Calculated properties

1. (101)-oriented alpha-cristobalite SiO2 with 4.9 Q3 Si-OH surface sites per nm², band of the symmetric Ru-C stretch of CH bonded to two C and Ru (one mode per cell) at the reacting site before the step O-Ru(C5H5)* + H2O → O-Ru(OH)* + CpH (earlier: RuCp2 binds at O-H and loses Cp as CpH), 1.6 nm² supercell: r2SCAN+rVV10 mean length of the stretching bonds 2.116 Å, Cartesian force constant between the bond's two atoms (along the bond) 8.6 eV/Å²
2. thermal ALD of rhodium on the (100) surface of rhodium by sequential exposure to [Rh(η5-C5H4Et)(η4-1,3-cyclohexadiene)] and H2O, doses: 10 Pa for 2 s then 100 Pa for 10 s, with 5 s purges, chd: 1,3-cyclohexadiene: a mean-field microkinetic model on rev-vdW-DF2 (worse than guessing on published processes) (remark: this model missed its lab check; the model has no sink for the precursor's carbon, so any that stays limits growth; saturation is unsure, as dense layers rebuild the surface; no growth of Rh, with solid C favoured; that may be false, as this functional puts deposition too far uphill) net Rh growth per cycle (100 °C) 0.00 atoms/nm², net Rh growth per cycle (200 °C) 0.00 atoms/nm²